| Compound | Space group | Case | Theory | Remark | Result |
|---|---|---|---|---|---|
| interstitial H near the interface of SiO2 on Ge(001) | - | 4.2 Å into the Ge from interface 2, bonded to 2 Ge at charge +1, bonded to 1 Ge at charge -1 | HSE | one site in one model | net spin moment (charge state 0) 1 μB; length of the H atom's shortest bond, to Ge (charge state 0) 1.688 Å; intrinsic atomic orbital (IAO) charge of the H atom (charge state 0) -0.07 e; largest Hirshfeld spin of one atom, on Ge (charge state 0) 0.26 μB |
| Al–P bond cleavage in Al(OH)2(H2O)-PH2 (a cluster model of AlP) by H3PO4 in aqueous solution | - | 3 further explicit waters, etchant at 1 mol/L, a path on which the metal first binds the new group | r²SCAN-D4/SMD//B3LYP-D4 | this method missed its lab check; in ωB97M-V/SMD it lies below a neighboring minimum, so is no barrier from that side; includes the metal's uptake of water; the metal may hold too few waters | Gibbs energy of the first transition state relative to the separated reactants (Al-O forms and H transfer, 25 °C) -12.2 kJ/mol; Gibbs energy of the second transition state relative to the separated reactants (3 H transfers, 25 °C) -15.2 kJ/mol; Gibbs energy of the fourth transition state relative to the separated reactants (Al-P breaks, 25 °C) -101.3 kJ/mol |
| amorphous Ga-Zn-O with Ga:Zn = 1:1 | - | O atom (neighbours Ga at 1.88 Å (which has 4 O), Ga at 1.91 Å (4 O), Zn at 1.91 Å (3 O); 2.35 Å from the defect) at an O vacancy (charge +2; the missing O was bonded to 1 Ga and 3 Zn; nearest metals Ga at 2.1 Å, Zn at 2.2 Å, Zn at 2.3 Å, Zn at 2.4 Å and Zn at 3.7 Å), 1 eV broadening, energy scale calibrated to ZnO's measured peak | r²SCAN with a full core hole | such values missed their lab check; a learned potential made the glass | onset of the O K-edge absorption (where the cross-section reaches 0.25 Mb) 532.06 eV; centroid of the O K-edge absorption (over 528 to 548 eV) 538.69 eV; peak energy of the O K-edge absorption (1st of 3 peaks) 533.5 eV; peak energy of the O K-edge absorption (2nd of 3 peaks) 538.9 eV; peak energy of the O K-edge absorption (3rd of 3 peaks) 542.6 eV |
| alpha-alumina | R-3c | As(Al), net spin 0 μB at charge -2 and 1 μB at charge -3 | HISS | one charge is never the lowest (negative U); such values missed their lab check | emission width at 0 K (hole capture at charge -3) 0.74 eV |